r²SCAN+U shifted to the HSE06 gap predicts that Tl2CdMnF6 in Fm-3m, no. 225 has a long-wavelength refractive index of 1.77, an ε_inf of 3.14, a refractive index at 589 nm of 1.81, a νd of 30, a photon energy hν at the 1 per micron onset of direct absorption of 4.02 eV and a calculated onset energy in excess of the band gap Eg of 0.61 eV.

r²SCAN shifted to the HSE06 gap gives ZnZrF6 in Fm-3m, no. 225 a long-wavelength refractive index of 1.43, an ε_inf of 2.03, a refractive index at 589 nm of 1.43, a νd of 81, a photon energy hν at the 1 per micron onset of direct absorption of 8.71 eV and a calculated onset energy in excess of the band gap Eg of 0.02 eV.

r²SCAN shifted to the HSE06 gap gives ordered BaZr0.5Ti0.5N2 in P4mm, no. 99 a long-wavelength refractive index of 2.59, an ε_inf of 6.70, a refractive index at 589 nm of 2.78, an optical anisotropy Δn in the long-wavelength limit of 0.086, a birefringence Δn at 589 nm of 0.084 and a photon energy hν at the 1 per micron onset of direct absorption of 1.92 eV.

r²SCAN+rVV10 shifted to the HSE06 gap predicts that K3NpSb2Te6 in C2/m, no. 12 has a long-wavelength refractive index of 3.06, an ε_inf of 9.38, a refractive index at 589 nm of 3.91, an optical anisotropy Δn in the long-wavelength limit of 0.378, a birefringence Δn at 589 nm of 0.978 and a photon energy hν at the 1 per micron onset of direct absorption of 2.18 eV.

r²SCAN+U shifted to the HSE06 gap gives colquiriite-type LiCaCrF6 a long-wavelength refractive index of 1.47, an ε_inf of 2.17, a refractive index at 589 nm of 1.48, an optical anisotropy Δn in the long-wavelength limit of 0.006, a birefringence Δn at 589 nm of 0.006 and a νd of 80.

r²SCAN+rVV10 shifted to the HSE06 gap predicts that K2As in R-3m has a long-wavelength refractive index of 2.57, an ε_inf of 6.63, a refractive index at 589 nm of 2.65, an optical anisotropy Δn in the long-wavelength limit of 0.216, a birefringence Δn at 589 nm of 1.136 and a photon energy hν at the 1 per micron onset of direct absorption of 0.68 eV.

r²SCAN+rVV10 shifted to the HSE06 gap predicts that BaSrHgSb2 in Cmc21, no. 36 has a long-wavelength refractive index of 3.53, an ε_inf of 12.4, a refractive index at 589 nm of 4.39, an optical anisotropy Δn in the long-wavelength limit of 0.201, a birefringence Δn at 589 nm of 0.380 and a photon energy hν at the 1 per micron onset of direct absorption of 0.76 eV.

r²SCAN+rVV10 shifted to the HSE06 gap gives Na3NdHo2Se6 in C2/m, no. 12 a long-wavelength refractive index of 2.37, an ε_inf of 5.64, a refractive index at 589 nm of 2.53, an optical anisotropy Δn in the long-wavelength limit of 0.135, a birefringence Δn at 589 nm of 0.184 and a νd of 11.

r²SCAN shifted to the HSE06 gap gives AlNbO4 in Pbcn, no. 60 a long-wavelength refractive index of 2.18, an ε_inf of 4.77, a refractive index at 589 nm of 2.25, an optical anisotropy Δn in the long-wavelength limit of 0.110, a birefringence Δn at 589 nm of 0.137 and a νd of 24.

r²SCAN+rVV10 shifted to the HSE06 gap gives RbAgSbCl6 in P312 a long-wavelength refractive index of 1.91, an ε_inf of 3.65, a refractive index at 589 nm of 1.93, an optical anisotropy Δn in the long-wavelength limit of 0.014, a birefringence Δn at 589 nm of 0.118 and a photon energy hν at the 1 per micron onset of direct absorption of 0.99 eV.

r²SCAN shifted to the HSE06 gap predicts that GdBiO2S in P3m1, no. 156 has a long-wavelength refractive index of 2.56, an ε_inf of 6.54, a refractive index at 589 nm of 2.70, an optical anisotropy Δn in the long-wavelength limit of 0.059, a birefringence Δn at 589 nm of 0.068 and a νd of 14.

r²SCAN shifted to the HSE06 gap predicts that Al3O4F in Cc, no. 9 has a long-wavelength refractive index of 1.65, an ε_inf of 2.71, a refractive index at 589 nm of 1.66, an optical anisotropy Δn in the long-wavelength limit of 0.019, a birefringence Δn at 589 nm of 0.019 and a νd of 95.

r²SCAN shifted to the HSE06 gap predicts that Na2PbUO6 in R3 has a long-wavelength refractive index of 2.14, an ε_inf of 4.59, a refractive index at 589 nm of 2.25, an optical anisotropy Δn in the long-wavelength limit of 0.008, a birefringence Δn at 589 nm of 0.011 and a νd of 14.

r²SCAN+rVV10 shifted to the HSE06 gap gives Rb2HoYS4 in P2/m a long-wavelength refractive index of 2.14, an ε_inf of 4.60, a refractive index at 589 nm of 2.24, an optical anisotropy Δn in the long-wavelength limit of 0.081, a birefringence Δn at 589 nm of 0.102 and a νd of 16.

r²SCAN+rVV10 shifted to the HSE06 gap predicts that HgGeSe in P3m1, no. 156 has a long-wavelength refractive index of 3.39, an ε_inf of 11.5, a refractive index at 589 nm of 4.70, an optical anisotropy Δn in the long-wavelength limit of 0.081, a birefringence Δn at 589 nm of 0.379 and a photon energy hν at the 1 per micron onset of direct absorption of 1.55 eV.

r²SCAN+U shifted to the HSE06 gap predicts that 12R-Rb2LiFeF6 in R-3m has a long-wavelength refractive index of 1.50, an ε_inf of 2.24, a refractive index at 589 nm of 1.51, an optical anisotropy Δn in the long-wavelength limit of 0.005, a birefringence Δn at 589 nm of 0.006 and a νd of 62.